formula  symmetry  case  functional  remark  result  expt.
tetragonal scheelite LuNbO$_{4}$  -  Ti dopant on a Nb site, Δμ at the growth limit of lowest defect ΔH$_{f}$  r2SCAN with HSE06 band edges  -  charge-state -1 formation energy (E$_{F}$ at the VB maximum) 2.64 eV  -
C-type La$_{2}$O$_{3}$  -  -  GW (G0W0@r2SCAN)  -  calculated E$_{g}$ 5.28 eV  La2O3 (C-form, Ia-3): optical gap = 5.6 eV (film, onset of strong absorption, UV absorption edge)
Sr2AlSbTe5  Cmc21  -  r2SCAN+rVV10  -  √⟨u²⟩ per Cartesian component for Sr at 0 K 0.049 Å; √⟨u²⟩ per Cartesian component for Al at 0 K 0.055 Å; √⟨u²⟩ per Cartesian component for Sb at 0 K 0.042 Å; √⟨u²⟩ per Cartesian component for Te at 0 K 0.042 Å  -
orthorhombic EuCoO$_{3}$  -  -  r2SCAN+U  -  mean Bader basin volume V$_{Bader}$ of Eu 14.1 Å³; mean Bader basin volume V$_{Bader}$ of Co 7.0 Å³; mean Bader basin volume V$_{Bader}$ of O 10.6 Å³  -
ReIr3  P63/mmc  -  r2SCAN meta-GGA  -  electric field gradient V$_{zz}$ at Re -2.28 ×10²¹ V/m²; unsigned quadrupole coupling constant (QCC) of Re 107 MHz; highest NQR transition frequency for Re 32.1 MHz; electric field gradient V$_{zz}$ at Ir 2.14 ×10²¹ V/m²; Ir-site field-gradient asymmetry parameter 0.35  -
Mn$_{4}$AuZnN$_{2}$  Amm2  recoil-free γ-ray resonance absorption by gold-197  r2SCAN meta-GGA  -  quadrupole splitting ΔE$_{Q}$ of Au 0.69 mm/s; electric field gradient V$_{zz}$ at Au 6.31 ×10²¹ V/m²; Au-site field-gradient asymmetry parameter 0.46  -
LaIrC  P4$_{2}$/mmc  -  r2SCAN meta-GGA  -  lowest bulk plasmon energy 13.37 eV  -
Ba$_{2}$IrPt$_{3}$Sn$_{4}$  P$\bar{4}$m2  recoil-free γ-ray resonance absorption by iridium-193  r2SCAN meta-GGA  -  quadrupole splitting ΔE$_{Q}$ of Ir 0.30 mm/s; electric field gradient V$_{zz}$ at Ir 1.93 ×10²¹ V/m²; Ir-site field-gradient asymmetry parameter 0.00  -
HgCdSe$_{2}$  P3m1  p-type transport  HSE06 + SOC  -  Seebeck coefficient at 300 K and a carrier concentration of 1e+18 cm⁻³ 460 μV K⁻¹; Seebeck coefficient at 300 K and a carrier concentration of 1e+19 cm⁻³ 274 μV K⁻¹; Seebeck coefficient at 300 K and a carrier concentration of 1e+20 cm⁻³ 125 μV K⁻¹; Seebeck coefficient at 300 K and a carrier concentration of 1e+21 cm⁻³ 38 μV K⁻¹  -
YSn$_{3}$–GaAs(110) interface  -  -  r2SCAN with HSE06 band edges  this method failed its lab check  Schottky barrier to the conduction band 0.51 eV  -
Ca$_{2}$InN  R$\bar{3}$m  -  r2SCAN meta-GGA  -  visible light transmittance of a 10 nm film 52 %  -
CaNb on amorphous SiO2  -  -  r2SCAN meta-GGA  a learned potential made the glass; the effective work function missed its lab check  unrelaxed W$_{ad}$ 2.310 J m-2  -
Ta2RuPt  C2/m  -  r2SCAN meta-GGA  -  electric field gradient V$_{zz}$ at Pt -8.50 ×10²¹ V/m²; Pt-site field-gradient asymmetry parameter 0.45  -
Cu$_{2}$CdGeTe$_{3}$Se  Cm  -  r2SCAN+rVV10  -  √⟨u²⟩ per Cartesian component for Cu at 0 K 0.053 Å; √⟨u²⟩ per Cartesian component for Cd at 0 K 0.047 Å; √⟨u²⟩ per Cartesian component for Ge at 0 K 0.043 Å; √⟨u²⟩ per Cartesian component for Te at 0 K 0.040 Å; √⟨u²⟩ per Cartesian component for Se at 0 K 0.044 Å  -
Cs2Ho2PuSe6  C2/m  -  r2SCAN+rVV10  -  Pu spin moment magnitude (with SOC, without 4f moments) 3.93 μB  -
sulvanite-type Cu$_{3}$VSe$_{4}$  -  electrons as charge carriers  HSE06 + SOC  -  Seebeck coefficient at 600 K and a carrier concentration of 1e+18 cm⁻³ -781 μV K⁻¹; Seebeck coefficient at 600 K and a carrier concentration of 1e+19 cm⁻³ -583 μV K⁻¹; Seebeck coefficient at 600 K and a carrier concentration of 1e+20 cm⁻³ -386 μV K⁻¹; Seebeck coefficient at 600 K and a carrier concentration of 1e+21 cm⁻³ -198 μV K⁻¹  -
Cs$_{2}$Sn(NH$_{2}$)$_{6}$  P$\bar{3}$  Eu dopant on a Sn site, assuming phase equilibrium with the bulk decomposition products  r2SCAN+rVV10 with HSE06 band edges  -  defect formation energy at mid-gap 1.17 eV  -
GdCrOS$_{2}$  C2/m  -  r2SCAN meta-GGA  -  slowest spin-wave velocity v$_{sw}$ 0.41 km s⁻¹  -
AlSb0.3125As0.6875/AlSb0.5P0.5 heterojunction on AlSb0.3125As0.6875(001)  -  -  HSE06 + SOC  the electron barrier from the first layer into the second and hole barrier from the first layer into the second missed their lab checks  conduction band offset E$_{c}$(AlSb0.5P0.5) − E$_{c}$(AlSb0.3125As0.6875) -0.094 eV  -
HgMnTeO6  P312  -  r2SCAN + SOC  -  orbital moment per Mn atom (M ∥ c) -0.017 μB; μ$_{orb}$ of Mn (spins ∥ [1 $\bar{1}$ 0]) -0.017 μB  -
LaNiPt2  R-3m  -  r2SCAN + SOC  -  MAE/V -0.051 MJ/m³; magnetocrystalline energy -0.034 meV per magnetic atom  -
Rb$_{3}$Ag$_{2}$CuCl$_{8}$  C2/m  -  r2SCAN+rVV10  -  net magnetic moment μ 0.00 μ_B/atom  -
Cs2PdI6  I4/mmm  -  r2SCAN+rVV10 shifted to the HSE06 gap  -  direct absorption coefficient at 589 nm 30 per μm  -
PdPt2B  Imma  -  r2SCAN meta-GGA  -  electric field gradient V$_{zz}$ at Pt 5.78 ×10²¹ V/m²; Pt-site field-gradient asymmetry parameter 0.47  -
Fe$_{2}$IrSi  P4mm  -  r2SCAN + SOC  -  orbital moment per Ir atom (M ∥ c) 0.016 μB; m$_{orb}$(Ir) for M ∥ a 0.018 μB  -
P-62m Pd2Si(10-10) on P-1 HfZrO4(101) [baddeleyite (-101)]  -  -  r2SCAN+rVV10  -  minimum interfacial distance 1.68 Å; interfacial dipole energy 0.80 eV  -
Na6AgCl8  Fm-3m  -  HSE06 hybrid DFT  -  calculated E$_{g}$ 0.69 eV  -
TmIr  Pm-3m  -  r2SCAN meta-GGA  -  hydrostatic bulk modulus 154 GPa  -
MnOF$_{2}$  P$\bar{1}$  -  r2SCAN+U+rVV10  -  closest O–O contact distance 1.21 Å; shortest Mn–F bond length 2.12 Å  -
NbIrZn  Cmcm  -  r2SCAN meta-GGA  -  electric field gradient V$_{zz}$ at Ir -10.2 ×10²¹ V/m²; Ir-site field-gradient asymmetry parameter 0.95  -
SrCuAu  P$\bar{6}$m2  -  r2SCAN meta-GGA  -  electric field gradient V$_{zz}$ at Au 24.7 ×10²¹ V/m²; Au-site field-gradient asymmetry parameter 0.00; unsigned quadrupole coupling constant (QCC) of Au 326 MHz; highest NQR transition frequency for Au 163 MHz  -
tetragonal BaTiO$_{3}$(100)/c-BN(100) heterostructure  -  -  r2SCAN+rVV10 with HSE06 band edges  -  valence band offset E$_{v}$(BaTiO$_{3}$) − E$_{v}$(BN) -1.35 eV; conduction band offset E$_{c}$(BaTiO$_{3}$) − E$_{c}$(BN) -3.86 eV  -